Simulation summary

At the PBE level, Cd3AlGaSnO8 [Cm] (+2% biaxial strain in the (010) plane) shows an electron effective mass of 0.16 m_0.
At the LDA level, Sb2S3 [P61] (at 2 GPa) shows an electron effective mass of 0.81 m_0.
At the PBEsol level, Ag2MgO4Si [I-4, #82] shows an electron effective mass of 0.35 m_0.
At the PBE level, KH3F4 [R-3c] (+3% uniaxial strain along [1-100]) shows an electron effective mass of 0.61 m_0.
According to PW91, BaPb3Al2Ta2O12 [I4mm] (remark: doubtful) has an electron effective mass of 0.42 m_0.
According to RPBE+D3, AlAsBN [R3m, #160] has an electron effective mass of 0.35 m_0.
At the RPBE level, manganese pyrophosphate [P2_1/c, #14] ((001) in-plane biaxial strain of +1.6%) (remark: not the ground state) shows an electron effective mass of 3.46 m_0.
At the PBEsol level, BaO6SrTiZr [I-4, #82] shows an electron effective mass of 0.65 m_0.
According to PBE, CuF3Mg [P2/m, #10] has an electron effective mass of 0.96 m_0.
At the LAK level, Ag3Se2Tl [C2/m, #12] shows an electron effective mass of 0.39 m_0.
According to PBEsol, Al2O6PbZr [I-42m, #121] has an electron effective mass of 0.93 m_0.
At the PBEsol level, Al2InN6Sc3 [C2, #5] (-1% strain applied along the [001] axis) shows an electron effective mass of 0.45 m_0.
At the PBEsol level, Al2GaN3 [Cm, #8] shows an electron effective mass of 0.27 m_0.
According to PBEsol, GeLi8O6 [R-3, #148] has an electron effective mass of 0.65 m_0.
At the PBE level, a two-dimensional (2D) nanosheet of germanium selenide (in the unit cell of GeS) shows an electron effective mass of 0.20 m_0.
At the PBE level, CuLu3S3Te2 [P-62m, #189] (+3% biaxial (10-10) strain at constant perpendicular cell length) shows an electron effective mass of 0.52 m_0.